DFT results

Formula & Space group & System & Functional & Remark & E_form [eV] \\
\hline
tetragonal Sr2CoAuN & P4/mmm & neutral Co-site vacancy, 30-atom cell, μi = μi(pure element) & r2SCAN meta-GGA & doubtful: the cells may be in different spin or electronic states, so their differences needn't come from the stated change & 0.61 \\
tetragonal NbVGe2Sb2 & P4mm & neutral Nb-site vacancy, 24-atom cell, μi = μi(pure element) & MACE-MPA-0 (machine-learned potential) & - & 1.98 \\
triclinic GaAl2N2As & P1 & neutral N-site vacancy (next to 3 Al and 1 Ga), 24-atom cell, μi = μi(pure element) & HSE06 hybrid DFT & doubtful: it includes the strain energy of another functional's geometry & 3.89 \\
orthorhombic SrMgAgAl2 & Imm2 & neutral Sr-site vacancy, 25-atom cell, μi = μi(pure element) & PET-OMat-S (machine-learned potential) & - & 2.68 \\
monoclinic ordered CdS0.6Se0.4 & C2 & neutral Se-on-S antisite (site 2 of 2), 30-atom cell, μi = μi(pure element) & HSE06 hybrid DFT & - & 0.06 \\
trigonal Sc3FeIn3Ge2 & P31m & neutral Sc-on-Ge antisite, 27-atom cell, μi = μi(pure element) & PET-OMAD-S (machine-learned potential) & - & 2.99 \\
cubic ZrRhAs & F-43m & neutral As-on-Rh antisite, 24-atom cell, μi = μi(pure element) & r2SCAN-L & - & 4.12 \\
cubic LaHg2Tl & Fm-3m & neutral Tl-site vacancy, 32-atom cell, μi = μi(pure element) & PET-OMat-S (machine-learned potential) & - & 0.65 \\
orthorhombic ZnInNO & Pca2_1 & neutral In-on-Zn antisite, 32-atom cell, μi = μi(pure element) & r2SCAN meta-GGA & - & 0.69 \\
monoclinic SrTiF5 & C2/c & neutral Ti-on-Sr antisite, 28-atom cell, μi = μi(pure element) & DFT (PBEsol) & - & 4.11 \\
tetragonal ordered Mg0.375Cd0.375Zn0.25Se & P-4 & neutral Cd-site vacancy (site 2 of 2), 32-atom cell, μi = μi(pure element) & r2SCAN meta-GGA & - & 3.93 \\
monoclinic Mg4Ni5Sn6 & Cm & neutral Mg-site vacancy (site 3 of 4), 45-atom cell, μi = μi(pure element) & PET-MAD-S 1.6 (machine-learned potential) & - & 1.94 \\
In2PSb & P3m1 & neutral P vacancy (site 1 of 3), 36-atom cell, from the pure elements & PBEsol+D3(BJ) & doubtful: it includes the strain energy of another functional's geometry & 1.86 \\
tetragonal MnCo5Al4 & P4/mmm & neutral Al-site vacancy (site 1 of 2), 40-atom cell, μi = μi(pure element) & MACE-MPA-0 (machine-learned potential) & - & 3.29 \\
tetragonal MgLa2Sn9 & P4/mmm & neutral Sn-site vacancy (site 3 of 4), 24-atom cell, μi = μi(pure element) & DFT (PBEsol) & doubtful & 1.35 \\
cubic ScRhCoIn & F-43m & neutral Sc-site vacancy, 32-atom cell, μi = μi(pure element) & HSE06 hybrid DFT & doubtful: it includes the strain energy of another functional's geometry & 4.66 \\
orthorhombic Ra2MgSb2 & Ibam & neutral interstitial Sb, 30-atom cell, μi = μi(pure element) & HSE06 hybrid DFT & doubtful: it includes the strain energy of another functional's geometry & 2.00 \\
tetragonal SrAu4ZnIn & I-4m2 & neutral In-site vacancy, 28-atom cell, μi = μi(pure element) & r2SCAN meta-GGA & - & 0.93 \\
orthorhombic Rb2PdSSe & Imm2 & neutral Pd-site vacancy, 35-atom cell, μi = μi(pure element) & HSE06 hybrid DFT & doubtful: it includes the strain energy of another functional's geometry & 3.00 \\
RuCuAl3 & I4mm & neutral Al-on-Ru antisite, 25-atom cell, from the pure elements & PET-MAD-S 1.6 (machine-learned potential) & - & 2.77 \\
Pt4Au5 & I4/mmm & neutral H interstitial, 27-atom cell, Pt-rich & SG4 & doubtful: it includes the strain energy of another functional's geometry & 0.03 \\
trigonal Au2Cu2Sn3Bi & P3m1 & neutral C interstitial defect, 32-atom cell, μi = μi(pure element) & DFT (PBEsol) & doubtful & 3.80 \\
monoclinic Mg2RhAl4Ge2 & C2/m & neutral interstitial Rh, 36-atom cell, μi = μi(pure element) & mBEEF & doubtful: it includes the strain energy of another functional's geometry & -1.96 \\
YAgSeTe & Cmm2 & neutral Ag vacancy, 32-atom cell, from the pure elements & optB88-vdW & doubtful: it includes the strain energy of another functional's geometry & 0.56 \\